Computed values

Within r²SCAN, a Ga atom (bonded to 4 O at 1.83 to 1.88 Å) in amorphous InGaZnO4 of low density (4.75 g/cm³) (defect-free, quenched sample 5) (remark: such values missed their lab check; a learned potential made the glass) is found to have a nuclear quadrupole coupling constant C_Q of ⁷¹Ga of -20.5 MHz and a quadrupolar asymmetry of 0.48.